Simulation summary

| compound | system | theory | remark | result |
|---|---|---|---|---|
| α-cristobalite SiO2(101) with 2.4 OSiMe3 and 2.4 OH per nm² | C atom (in C5H5F3O2; bonded to H and 2 C) of reacted trifluoroacetylacetone (enol) (turned into C6H8F3O2 (with CH3 from the slab, on Si)), coverage 0.61 per nm² | r2SCAN+rVV10 | one of several forms of this termination; other products may be lower | carbon–hydrogen bond length 1.08 Å; C-C bond length (min) 1.34 Å; length of the longest carbon–carbon bond 1.50 Å; height relative to the topmost heavy atom of the surface before adsorption 0.9 Å |
| ZnO(0001) (wurtzite, hydroxylated, 5.6 bridging OH/nm²) | C atom (bonded to H and 2 C) of intact adsorbed hexafluoroacetylacetone (enol), θ = 0.92 nm⁻² | r2SCAN+rVV10 | the slab has an unscreened polarization field; a bond of the surface opens | carbon–hydrogen bond length 1.08 Å; C-C bond length (min) 1.35 Å; length of the longest carbon–carbon bond 1.51 Å; height relative to the topmost heavy atom of the surface before adsorption 2.0 Å |
| hydroxylated m-ZrO2(-111) at a bridging OH coverage of 4.5 nm⁻² | C atom (bonded to H, C and N; 2.9 Å above the adsorbate-free surface's top heavy atom) of intact adsorbed imidazole, θ = 0.75 nm⁻² | r2SCAN+rVV10 | - | carbon–hydrogen bond length 1.08 Å; carbon–carbon bond length 1.36 Å; carbon–nitrogen bond length 1.38 Å |
| non-crystalline HfO2 carrying 6.7 fluorine atoms per nm² of surface | C atom (bonded to 3 H and C) of intact adsorbed acetic acid, θ = 0.84 nm⁻² | r2SCAN+rVV10 | one small patch, and a learned potential made the glass; the surface is metastable, as it has a lower form; at best metastable, as a reacted form is lower; a bond of the surface opens | carbon–hydrogen bond length 1.09 Å; carbon–carbon bond length 1.48 Å; height relative to the topmost heavy atom of the surface before adsorption 1.4 Å |